Calculated properties

crystal & space group & case & functional & result \\
\hline
BiAl₂P & #122 & - & HSE06 & theoretical smallest direct band-gap energy Eg,dir 1.45 eV; theoretical Eg^SOC 1.17 eV; theoretical lowest direct bandgap including spin-orbit interaction 1.17 eV \\
KIrCl6 & C2/c & - & r2SCAN+rVV10 & nearest-neighbour Ir–Cl distance 2.28 Å; nearest-neighbour K–Cl distance 3.15 Å \\
CsBeF3 & Pnma & - & r²SCAN & average partial charge on cesium by Bader partitioning 0.94 e; average partial charge on beryllium by Bader partitioning 1.78 e; average partial charge on fluorine by Bader partitioning -0.91 e \\
Sn3O(PO4)3 & P21/m & - & r²SCAN & O 2p PDOS per atom integrated over occupied states 4.9; centroid of the occupied O 2p PDOS (EF = 0) -5.76 eV \\
Ti₂VO₆H & #14 & - & r2SCAN+U & elastic constant C46 5.9 GPa \\
Mg4TeSe2S & P-4m2 & - & r2SCAN+rVV10 & Te 5s PDOS per atom integrated over occupied states 1.8; mean energy of the filled tellurium 5s states measured from the valence band edge -10.01 eV; Te 5p PDOS per atom integrated over occupied states 5.4; mean energy of the filled tellurium 5p states measured from the valence band edge -1.47 eV; Se 4p PDOS per atom integrated over occupied states 5.4; mean energy of the filled selenium 4p states measured from the valence band edge -2.14 eV \\
SnPd₄Sc₅ & #123 & 119Sn Mössbauer spectrum & r²SCAN & Sn IS vs. CaSnO₃ or SnO₂ 1.97 mm/s; Sn quadrupole splitting 1.37 mm/s; Sn-site Vzz -16.5 ×10²¹ V/m²; asymmetry parameter η of the Sn EFG tensor 0.00 \\
SnCu₂La₂ & #65 & - & r²SCAN & electronic density of states N(EF) with SO coupling 0.70 per eV per atom \\